Q: What does WC give for BaIrGa2 (P63/mmc) (remark: doubtful: it includes the strain energy of another functional's geometry)?
A: The energy relative to the Cmcm structure is 20.24 meV/atom.